Calculated properties

formula & symmetry & method & cell volume per atom [Å³ per atom] \\
\hline
intermetallic YCu₂Al₅ & Immm & r²SCAN & 16.7 \\
Na₆LiAl₃Ge₂O₁₂ & P2/m & r²SCAN & 9.6 \\